DFT results

ZrTiCr2Ge2 (P-62m), (11-22) surface by DFT (r2SCAN) -> specific surface energy 1.8 J m⁻²
Zn2In2Se5 (No. 5) by r2SCAN+rVV10 -> volume 26 A^3/atom
ReSeS (rhenium sulfide selenide) (No. 2) by r2SCAN+rVV10 -> rigidity modulus 35 GPa, Young modulus 87 GPa
ZrMn2Be3 (No. 191), (11-20) slab by DFT (r2SCAN) -> specific surface energy 2.4 J m⁻²
ZnNi3S4 (No. 223) by r2SCAN+rVV10 -> volume 15 A^3/atom
CuNi2O4 (No. 2) by r2SCAN+U+rVV10 -> enthalpy of formation -0.8 eV per atom
β-calcium nitride, (11-20) slab by DFT (r2SCAN) -> specific surface energy 1.1 J m⁻²
BaMnNi2AlAs2 (No. 139) by DFT (r2SCAN) -> bulk modulus K 73 GPa
BiAlO3 (No. 19) by r2SCAN, harmonic -> lowest zone-centre optical mode frequency calculated with r2SCAN (negative if imaginary) 34 cm^-1, frequency of the top phonon branch at Γ at the r2SCAN level, ignoring LO-TO splitting 831 cm^-1, lowest r2SCAN vibrational frequency among modes that double the unit cell (negative for an imaginary mode) -13 cm^-1, softest unstable phonon frequency calculated with the r2SCAN functional (negative, or 0 if there is none) -13 cm^-1, max. phonon freq. (r2SCAN) 867 cm^-1
NiAl5Si2P8 (No. 119) by DFT-PBEsol -> ρ 2.70 g/cm³, energy relative to competing phases 76 meV/atom, N(EF) 0.37 per eV per atom
ZnBe2Te3 (No. 36) by r2SCAN+rVV10 -> ρ 5.34 g/cm³, energy relative to competing phases 10 meV/atom, E_coh 3.30 eV per atom
LuFe2CrO6 (No. 1) by r2SCAN+U -> enthalpy of formation -2.4 eV per atom